First-principles data

Compound; Case; Functional; Remark; N↑ − N↓ in the atom's Voronoi cell [electrons]; l = 0 projected spin population in the atom's PAW sphere [electrons]; p-orbital spin population in the atom's PAW sphere [electrons]
Si; vacancy–Ge defect pair (Va(Si)–Ge(Si)), charge +1, spin 1/2, about Cs symmetry, nucleus: Si with 3 Si at 2.34 to 2.37 Å and 1 Ge at 2.40 Å, 5.99 Å from the atom with the most spin; HSE06; sensitive to the k-mesh; 0.028; 0.002; 0.011